At the r2SCAN level, MgGe2O5 (P-1) (at 300 K) shows a median MFP of heat-carrying phonons of 36 nm, a median v_g (heat carriers) of 3.9 km s⁻¹ and a median relaxation time of heat-carrying phonons of 9.1 ps.
According to r2SCAN+U, Ca3MgFe2(CO3)6 (P-1) (at 600 kelvin) has a median MFP of heat-carrying phonons of 6.3 nm, a median v_g (heat carriers) of 3.1 km s⁻¹ and a median relaxation time of heat-carrying phonons of 1.9 ps.
At the r2SCAN+U level, ZnMn2GaO6 (P1) (at 600 kelvin) shows a median MFP of heat-carrying phonons of 22 nm, a median v_g (heat carriers) of 3.7 km s⁻¹ and a median relaxation time of heat-carrying phonons of 5.3 ps.
According to r2SCAN, SrCa2WO6 (R3) (at 600 kelvin) has a median MFP of heat-carrying phonons of 17 nm, a median v_g (heat carriers) of 2.9 km s⁻¹ and a median relaxation time of heat-carrying phonons of 4.5 ps.
According to r2SCAN, Cd2P3I (C2/c) (at 600 kelvin) has a median MFP of heat-carrying phonons of 21 nm, a median v_g (heat carriers) of 1.9 km s⁻¹ and a median relaxation time of heat-carrying phonons of 11 ps.
According to r2SCAN+rVV10, Ba3AlP3 (Cmce) (at 600 K) has a median MFP of heat-carrying phonons of 19 nm, a median v_g (heat carriers) of 1.9 km s⁻¹ and a median relaxation time of heat-carrying phonons of 7.7 ps.
At the r2SCAN+rVV10 level, Ba2YSe3 (C2/m) (at 300 kelvin) shows a median MFP of heat-carrying phonons of 48 nm, a median v_g (heat carriers) of 2.0 km s⁻¹ and a median relaxation time of heat-carrying phonons of 18 ps.
According to r2SCAN+rVV10, AgIn5Se4S4 (P-42m) (at 300 kelvin) has a median MFP of heat-carrying phonons of 21 nm, a median v_g (heat carriers) of 1.4 km s⁻¹ and a median relaxation time of heat-carrying phonons of 15 ps.
According to r2SCAN+rVV10, CsTbSiS4 (P212121) (at 300 kelvin) has a median MFP of heat-carrying phonons of 14 nm, a median v_g (heat carriers) of 1.6 km s⁻¹ and a median relaxation time of heat-carrying phonons of 9.3 ps.
According to r2SCAN, La5InS8 (I-4) (at 300 K) has a median MFP of heat-carrying phonons of 21 nm, a median v_g (heat carriers) of 2.2 km s⁻¹ and a median relaxation time of heat-carrying phonons of 8.9 ps.
According to r2SCAN, Ca2Hf3S8 (C2/m) (at 600 kelvin) has a median MFP of heat-carrying phonons of 31 nm, a median v_g (heat carriers) of 2.3 km s⁻¹ and a median relaxation time of heat-carrying phonons of 13 ps.
According to r2SCAN, LiSr3Be3(BO3)3F4 (R3m) (at 600 kelvin) has a median MFP of heat-carrying phonons of 3.3 nm, a median v_g (heat carriers) of 2.6 km s⁻¹ and a median relaxation time of heat-carrying phonons of 1.2 ps.
At the r2SCAN level, Ca2PtAlO6 (P21/c) (at 300 kelvin) shows a median MFP of heat-carrying phonons of 52 nm, a median v_g (heat carriers) of 3.7 km s⁻¹ and a median relaxation time of heat-carrying phonons of 14 ps.
According to r2SCAN, LiScO2 (I41/amd) (at 300 kelvin) has a median MFP of heat-carrying phonons of 37 nm, a median v_g (heat carriers) of 5.2 km s⁻¹ and a median relaxation time of heat-carrying phonons of 4.8 ps.
At the r2SCAN level, HfFeRuGe (F-43m) (at 600 kelvin) shows a median MFP of heat-carrying phonons of 17 nm, a median v_g (heat carriers) of 2.7 km s⁻¹ and a median relaxation time of heat-carrying phonons of 5.9 ps.
At the r2SCAN+U level, MnSn(PO4)2 (P21/m) (at 600 kelvin) shows a median MFP of heat-carrying phonons of 19 nm, a median v_g (heat carriers) of 2.8 km s⁻¹ and a median relaxation time of heat-carrying phonons of 6.4 ps.
According to r2SCAN+U, Ba3MnTa2O9 (P-3m1) (at 300 kelvin) has a median MFP of heat-carrying phonons of 16 nm, a median v_g (heat carriers) of 2.6 km s⁻¹ and a median relaxation time of heat-carrying phonons of 6.7 ps.
At the r2SCAN level, D022 TaPd3 (I4/mmm) (at 600 K) shows a median MFP of heat-carrying phonons of 6.9 nm, a median v_g (heat carriers) of 2.1 km s⁻¹ and a median relaxation time of heat-carrying phonons of 3.4 ps.
According to r2SCAN, Sr2SnO(PO4)2 (C2/c) (at 600 kelvin) has a median MFP of heat-carrying phonons of 1.5 nm, a median v_g (heat carriers) of 2.2 km s⁻¹ and a median relaxation time of heat-carrying phonons of 0.81 ps.
At the r2SCAN level, BaLa2Sc2O7 (P42/mnm) (at 600 kelvin) shows a median MFP of heat-carrying phonons of 18 nm, a median v_g (heat carriers) of 2.8 km s⁻¹ and a median relaxation time of heat-carrying phonons of 6.4 ps.
According to r2SCAN+U, AgNiAuO4 (Imma) (at 300 kelvin) has a median MFP of heat-carrying phonons of 17 nm, a median v_g (heat carriers) of 1.9 km s⁻¹ and a median relaxation time of heat-carrying phonons of 6.9 ps.
According to r2SCAN, orthorhombic perovskite CaRuO3 (at 300 kelvin) has a median MFP of heat-carrying phonons of 33 nm, a median v_g (heat carriers) of 3.6 km s⁻¹ and a median relaxation time of heat-carrying phonons of 8.4 ps.
At the r2SCAN+rVV10 level, CsEr2Ag3Te5 (Cmcm) (at 300 kelvin) shows a median MFP of heat-carrying phonons of 29 nm, a median v_g (heat carriers) of 1.4 km s⁻¹ and a median relaxation time of heat-carrying phonons of 15 ps.
According to r2SCAN+rVV10, FeZr6Cl14 (Cmce) (at 600 kelvin) has a median MFP of heat-carrying phonons of 26 nm, a median v_g (heat carriers) of 1.9 km s⁻¹ and a median relaxation time of heat-carrying phonons of 12 ps.